formula & space group & system & theory & remark & result \\
\hline
Sr$_{3}$MgIn$_{2}$ & #123 & - & PBEsol & doubtful & density of states within about 0.2 eV of the Fermi energy 0.725 states/eV per atom \\
AgAl2PtTi2 (11-20) surface & P-6m2, No. 187 & 8.8 Å slab & HSE03 & - & density of states within about 0.2 eV of the Fermi energy 0.789 states/eV per atom \\
Ca$_{3}$PdNi & #11 & - & PBEsol & - & density of states within about 0.2 eV of the Fermi energy 0.517 states/eV per atom \\
(10-11) Mn$_{3}$Ga$_{4}$ surface & #166 & d$_{slab}$ = 10.6 Å & PBEsol & - & density of states within about 0.2 eV of the Fermi energy 0.603 states/eV per atom; spin polarization ratio near the Fermi energy -41.35 %; maximum spin magnetic moment on a single atom 3.376 Bohr magnetons \\